Calculated properties

Task: estimate the rigid-ion Morse (force field) result for GeTiO$_4$ [P$\bar{4}$2$_1$m] (-1.6% biaxial strain in the (001) plane).
Answer: strain energy per atom 7.627 meV/atom and mean in-plane stress σ$_∥$ (positive = tensile) -7.952 GPa

Q: What does r2SCAN give for SnGe2Si3N8 [Pm] (+1.2% biaxial strain in the (010) plane)?
A: The calculated energy gap is 2.83 eV.

Task: estimate the HSE06 result for the cadmium mercury selenide CdHgSe$_2$ [P3m1] (-1% biaxial strain in the (0001) plane).
Answer: calculated lowest direct band-gap energy E$_{dir}$ 0.589 eV

Task: estimate the WC result for In$_2$S (indium(I) sulfide) [Pn$\bar{3}$m] (remark: doubtful).
Answer: N(E) within ~0.2 eV of E$_F$ 0.896 states/eV per atom

Q: What does vdW-DF-cx give for the magnesium zinc oxide MgZn$_2$O$_3$ [P3m1] (+1.5% biaxial strain in the (0001) plane) (remark: without LO-TO splitting)?
A: The highest optical phonon frequency at Γ is 576 1/cm.

Q: What does LAK give for AuBiTeSe [R3m]?
A: The N(E) within ~0.2 eV of E$_F$ is 0.250 states/eV per atom and the ⟨v$_F$⟩ is 6.854 10⁵ m/s.

As measured, Fe4N (γ' antiperovskite, Pm-3m) has an ordered moment of 2.98 μB (for Fe, corner site Fe I).
Q: What does r2SCAN give for Fe4N [P-43m]?
A: The N(E) within ~0.2 eV of E$_F$ is 0.688 states/eV per atom, the near-E$_F$ spin polarization is -42.98 % and the largest atomic spin magnetic moment is 2.634 μ_B.

Q: What does MACE-MPA-0 (machine-learned potential) give for the zirconium vanadium nitride Zr$_2$VN [P6$_3$/mmc]?
A: The lowest zone-center optical phonon frequency (negative if imaginary) is 19.77 1/cm.

Task: estimate the GFN1-xTB (tight binding) result for AlB$_3$As$_4$ [Imm2] (remark: doubtful: it relaxed to a cell whose proportions differ from the given one's by over 8%).
Answer: mean atomic volume 17.2 A^3/atom

Task: estimate the PBE result for NaAgSe [P4/nmm] (+0.75% biaxial strain in the (001) plane) (remark: doubtful: the pseudopotential, basis or grid may have caused an error).
Answer: lowest zone-center optical phonon frequency (negative if imaginary) 56.83 1/cm

Q: What does PBE0 give for CdGeNAs [P3m1]?
A: The calculated energy gap is 1.14 eV.

Q: What does LDA (VWN) give for the cadmium zinc selenide Cd$_5$ZnSe$_6$ [R3]?
A: The calculated lowest direct band-gap energy E$_{dir}$ is 0.447 eV.